Calculated properties

La,Cl-codoped polar orthorhombic ZrO$_{2}$ (Pca2₁) with La on 3.12% of cation sites and Cl on 1.56% of anion sites (zero stress, one Zr$_{31}$LaO$_{63}$Cl special quasirandom structure (SQS)) was studied in r2SCAN+rVV10, where its mean Bader charge on La atoms equals 2.16 e, its mean Bader charge on Zr atoms equals 2.68 e, its mean Bader charge on O atoms equals -1.34 e and its mean Bader charge on Cl atoms equals -0.69 e.